TiMoCN (P3, #143), neutral vacant nitrogen site (Vac_N), 36-atom cell, from the pure elements; DFT-PBEsol; defect formation enthalpy ΔH_f: 2.06 eV
CaMo6Te6 (P-6, #174), neutral tellurium interstitial (Te_i), 26-atom cell, from the pure elements; DFT-r2SCAN; defect formation enthalpy ΔH_f: 2.17 eV